Compound; System; Theory; Remark; ¹⁷O quadrupole coupling constant (C_Q) [MHz]; EFG tensor asymmetry
amorphous InGaZnO₄ generated with a cooling rate of 3 K/ps; O atom (bonded to 2 In, 1 Ga and 1 Zn at 1.85 to 2.26 Å), quenched sample no. 1, free of defects; DFT (r2SCAN); "such values missed their lab check; a learned potential made the glass"; -3.86; 0.38